DFT (r2SCAN) run on KSr2YSe4 [Cmmm, #65] finished: electronic permittivity by r2SCAN = 4.84